{"compound": "low-cristobalite SiO₂(101) carrying 4.9 single (Q³) SiOH groups per 100 Å²", "system": "reaction Sn-O-H* + AlMe3 → Sn-O-AlMe2* + CH4 (next cycle's ligand exchange; following O-H* + SnCl4 → O-SnCl3* + HCl and then O-SnCl3* + H2O → O-SnCl2(OH)* + HCl and then O-SnCl2(OH)* + H2O → O-SnCl(OH)2* + HCl and then O-SnCl(OH)2* + H2O → O-Sn(OH)3* + HCl; the grafted Sn is bonded to one O and one OH of the surface), slab area 1.63 nm² per cell", "method": "transition-state theory on HSE06-D3(BJ)//r2SCAN+rVV10", "remark": "r2SCAN+rVV10 missed its lab check on barriers; the starting surface has a lower form", "log10 of the rate constant of crossing the barrier in s⁻¹ (from the adsorbed state, 100 °C)": 5.5, "log10 of the rate constant of crossing the barrier in s⁻¹ (from the adsorbed state, 200 °C)": 6.9, "log10 of the rate constant of crossing the barrier in s⁻¹ (from the adsorbed state, 300 °C)": 7.9, "log10 of the rate constant of crossing the barrier in s⁻¹ (from the adsorbed state, 400 °C)": 8.5}